Calculated properties

Calculations on PbSn3Te4 in Pm-3m with HSE yield a calculated smallest direct band-gap energy Eg,dir of 0.21 eV.
With HSE06+D3, we obtain for CsGaAl2As2Te2 in No. 119 a net spin moment of 0.00 μ_B/atom.